Calculated properties

We ran r2SCAN on HfZn3 (I4/mmm, No. 139) and found that its net magnetization is 0.00 Bohr magnetons per atom.
We ran r²SCAN+U on V2SiO6 (P21/c, No. 14) (remark: the magnetic order is undecided) and found that its net magnetization is 0.22 Bohr magnetons per atom.
We ran r²SCANh on Li7Mg7AlP8 (F-43m, No. 216) and found that its net magnetization is 0.00 Bohr magnetons per atom.
When ScGa4N5 (Cmc21) is calculated with r2SCAN, the net magnetization is 0.00 Bohr magnetons per atom.
When SrMg5Ge3 (P4/nmm, No. 129) is calculated with r2SCAN, the net magnetization is 0.00 Bohr magnetons per atom.
We ran r²SCAN+U on Li3Ni2RuO6 (C2, No. 5) and found that its net magnetization is 0.00 Bohr magnetons per atom.
When LuTaRu4Sn2 (P4/mmm, No. 123) is calculated with r2SCAN, the net magnetization is 0.00 Bohr magnetons per atom.
We ran r2SCAN on cubic Ni4N and found that its net magnetization is 0.17 Bohr magnetons per atom.
We ran r²SCAN+U on Rb3Li4TlCo6W4O22 (P1, No. 1) and found that its net magnetization is 0.00 Bohr magnetons per atom.
When Li3CuMn8O16 (Pmm2, No. 25) is calculated with r²SCAN+U (remark: the magnetic order is undecided), the net magnetization is 0.71 Bohr magnetons per atom.
We ran r2SCAN on CaCdVO3Te (P1, No. 1) (remark: the magnetic order is undecided) and found that its net magnetization is 0.14 Bohr magnetons per atom.
When YRuGaSb3 (P4mm, No. 99) is calculated with r²SCAN+rVV10, the net magnetization is 0.00 Bohr magnetons per atom.
We ran r2SCAN on Ba4La2HfTi5H6O12 (P-3m1, No. 164) and found that its net magnetization is 0.00 Bohr magnetons per atom.
We ran r2SCAN on Cu9GeV3Se12 (Cmm2, No. 35) and found that its net magnetization is 0.00 Bohr magnetons per atom.
We ran r2SCAN on CdZn3O4 (I-42m) and found that its net magnetization is 0.00 Bohr magnetons per atom.
We ran r²SCAN+rVV10 on CdAlGeAs3 (P2221) and found that its net magnetization is 0.00 Bohr magnetons per atom.
We ran r2SCAN on Ba(O2)Cl (P-4m2, No. 115) (remark: the magnetic order is undecided) and found that its net magnetization is 0.25 Bohr magnetons per atom.
We ran r2SCAN on TiMn2Rh (F-43m, No. 216) and found that its net magnetization is 0.26 Bohr magnetons per atom.
We ran r2SCAN on MgZrIrAl (F-43m, No. 216) and found that its net magnetization is 0.00 Bohr magnetons per atom.
We ran r²SCAN+rVV10 on Sc2SbTe3 (P-3m1) and found that its net magnetization is 0.00 Bohr magnetons per atom.
We ran r2SCAN on ScHf2N (C2221, No. 20) and found that its net magnetization is 0.00 Bohr magnetons per atom.
When BeAlAsTe (R3m) is calculated with r²SCAN+rVV10, the net magnetization is 0.00 Bohr magnetons per atom.
When Ba3Ni3As4 (C2/c, No. 15) is calculated with r2SCAN, the net magnetization is 0.00 Bohr magnetons per atom.
We ran r2SCAN on Ba3Zn2O5 (C2) and found that its net magnetization is 0.00 Bohr magnetons per atom.